Computed values

| compound | space group | case | functional | remark | result |
|---|---|---|---|---|---|
| baddeleyite-type hafnia | - | Ti substitutional on Hf adjacent to an Y substitutional on Hf, charge 0, spin 1/2, about C1 symmetry, nucleus: O with 3 Hf at 2.05 to 2.13 Å, 2.72 Å from the atom with the most spin | HSE | a lower, rearranged state exists | isotropic ¹⁷O hyperfine coupling a -4.45 MHz; axial ¹⁷O hyperfine coupling b (A∥ = a + 2b) -4.58 MHz; quadrupole coupling eQVzz/h of ¹⁷O 0.80 MHz; field-gradient asymmetry η 0.64; net spin on the atom (in its Voronoi cell) 0.025 electrons; net s spin on the atom (in its PAW sphere) 0.001 electrons |
| alpha-Al2O3 | R-3c | Mg on Al's site next to N on O's site, charge 0, spin 1, about C1 symmetry, nucleus: O with 4 Al at 1.85 to 2.01 Å, 2.63 Å from the atom with the most spin | HSE | - | isotropic ¹⁷O hyperfine coupling a -4.84 MHz; axial ¹⁷O hyperfine coupling b (A∥ = a + 2b) -4.36 MHz; quadrupole coupling eQVzz/h of ¹⁷O 1.97 MHz; field-gradient asymmetry η 0.42; net spin on the atom (in its Voronoi cell) 0.045 electrons; net s spin on the atom (in its PAW sphere) 0.002 electrons |
| C-type yttria | - | N substitutional on O adjacent to a N substitutional on O, charge -1, spin 1/2, about C2 symmetry, nucleus: O with 4 Y at 2.25 to 2.32 Å, 2.99 Å from the atom with the most spin, mean of 2 alike | PBEsol on HSE06 geometries | this charge is never the stable one | isotropic ¹⁷O hyperfine coupling a -0.93 MHz; axial ¹⁷O hyperfine coupling b (A∥ = a + 2b) -1.49 MHz; quadrupole coupling eQVzz/h of ¹⁷O -0.81 MHz; net spin on the atom (in its Voronoi cell) 0.009 electrons |
| A-type lanthana | - | Ge substitutional on La adjacent to a N substitutional on O, charge +3, spin 1/2, on the O site with 4 La at a mean 2.39 Å, about C1 symmetry, nucleus: O with 5 La at 2.42 to 2.99 Å, 3.08 Å from the atom with the most spin | HSE | - | isotropic ¹⁷O hyperfine coupling a -6.43 MHz; axial ¹⁷O hyperfine coupling b (A∥ = a + 2b) -4.47 MHz; quadrupole coupling eQVzz/h of ¹⁷O 0.98 MHz; field-gradient asymmetry η 0.30; net spin on the atom (in its Voronoi cell) 0.026 electrons; net s spin on the atom (in its PAW sphere) 0.001 electrons |
| monoclinic ZrO2 | P21/c | Cl on O's site next to La on Zr's site, charge +1, spin 1/2, on the O site with 3 Zr at a mean 2.09 Å, about C1 symmetry, nucleus: O with 4 Zr at 2.17 to 2.28 Å, 2.8 Å from the atom with the most spin | HSE | this charge is never the stable one | isotropic ¹⁷O hyperfine coupling a -5.24 MHz; axial ¹⁷O hyperfine coupling b (A∥ = a + 2b) -4.21 MHz; quadrupole coupling eQVzz/h of ¹⁷O -0.94 MHz; field-gradient asymmetry η 0.39; net spin on the atom (in its Voronoi cell) 0.022 electrons; net s spin on the atom (in its PAW sphere) 0.001 electrons |
| HfZrO4 | Pc | La on Hf's site next to a vacancy of O, polar orthorhombic phase, Hf and Zr in alternate (001) planes, charge -2, spin 1/2, on the O site with 2 Hf and 1 Zr at a mean 2.11 Å, about C1 symmetry, nucleus: O with 2 Hf at 2.06 to 2.16 Å and 1 Zr at 2.12 Å, 4.78 Å from the atom with the most spin | HSE | - | isotropic ¹⁷O hyperfine coupling a -7.93 MHz; axial ¹⁷O hyperfine coupling b (A∥ = a + 2b) -2.04 MHz; quadrupole coupling eQVzz/h of ¹⁷O 1.20 MHz; field-gradient asymmetry η 0.63; net spin on the atom (in its Voronoi cell) 0.024 electrons; net s spin on the atom (in its PAW sphere) 0.001 electrons |
| zircon-type ZrSiO4 | - | O monovacancy adjacent to an O monovacancy, charge -1, spin 1/2, about C2 symmetry, nucleus: O with 1 Si at 1.68 Å and 2 Zr at 2.16 to 2.21 Å, 4.41 Å from the atom with the most spin, mean of 2 alike | HSE | this charge is never the stable one | isotropic ¹⁷O hyperfine coupling a 2.67 MHz; axial ¹⁷O hyperfine coupling b (A∥ = a + 2b) 0.38 MHz; quadrupole coupling eQVzz/h of ¹⁷O -2.58 MHz; field-gradient asymmetry η 0.84; net spin on the atom (in its Voronoi cell) -0.002 electrons; net p spin on the atom (in its PAW sphere) -0.001 electrons |
| β-gallium(III) oxide | C2/m | Ca substitutional on Ga adjacent to a Fe substitutional on Ga, charge +1, spin 3/2, on the Ga site with 6 O at a mean 2.00 Å and the Ga site with 6 O at a mean 2.00 Å, about C1 symmetry, nucleus: O with 1 Fe at 1.74 Å, 1 Ga at 1.92 Å and 1 Ca at 2.28 Å, 1.74 Å from the atom with the most spin | r2SCAN on HSE06 geometries | the ground state is unsure; in a test radical the isotropic part was over 25% off the all-electron value | isotropic ¹⁷O hyperfine coupling a -14.6 MHz; axial ¹⁷O hyperfine coupling b (A∥ = a + 2b) 9.11 MHz |
| zircon-type hafnium silicate | - | Co substitutional on Hf, charge 0, spin 5/2, about Cs symmetry, nucleus: O with 1 Si at 1.66 Å and 1 Hf at 2.15 Å, 2.78 Å from the atom with the most spin | PBEsol on HSE06 geometries | - | isotropic ¹⁷O hyperfine coupling a -3.86 MHz; axial ¹⁷O hyperfine coupling b (A∥ = a + 2b) -12.7 MHz; quadrupole coupling eQVzz/h of ¹⁷O -5.38 MHz; net spin on the atom (in its Voronoi cell) 0.409 electrons |
| anatase TiO2 | I41/amd | Cr on Ti's site, charge +1, spin 1/2, about Cs symmetry, nucleus: O with 1 Cr at 1.90 Å and 2 Ti at 1.96 to 1.98 Å, 1.9 Å from the atom with the most spin, mean of 2 alike | r2SCAN on HSE06 geometries | in a test radical the isotropic part was over 25% off the all-electron value | isotropic ¹⁷O hyperfine coupling a -0.88 MHz; axial ¹⁷O hyperfine coupling b (A∥ = a + 2b) -5.39 MHz |
| zincite (zinc oxide) | - | Ag substitutional on Zn adjacent to a Li substitutional on Zn, charge -1, spin 1/2, about Cs symmetry, nucleus: O with 3 Zn at 1.94 to 1.95 Å and 1 Ag at 2.31 Å, 2.31 Å from the atom with the most spin, mean of 2 alike | PBEsol on HSE06 geometries | - | isotropic ¹⁷O hyperfine coupling a -18.8 MHz; axial ¹⁷O hyperfine coupling b (A∥ = a + 2b) -13.5 MHz; net spin on the atom (in its Voronoi cell) 0.084 electrons |